According to transition-state theory on HSE06-D3(BJ)//r²SCAN+rVV10, butanethiol adsorbed on α-cristobalite SiO2(101) with 4.9 single silanols per nm² (1.63 nm² cell, gas at 10 Pa) (remark: not checked against measurements) has a log10 of the equilibrium fractional coverage of the molecular (non-dissociated) precursor state at 250 °C, ignoring its reactions of -6.8.
At the transition-state theory on rev-vdW-DF2//r²SCAN+rVV10 level, dimethylbis(methylcyclopentadienyl)hafnium adsorbed on H-capped silicon (100)-(2×1) surface, one H on each atom of the dimers (supercell area 1.18 nm², p$_{gas}$ = 10 Pa) (remark: not checked against measurements; crowded by its periodic images) shows a log10 of the equilibrium fractional coverage of the molecular (non-dissociated) precursor state at 250 °C, ignoring its reactions of -9.0.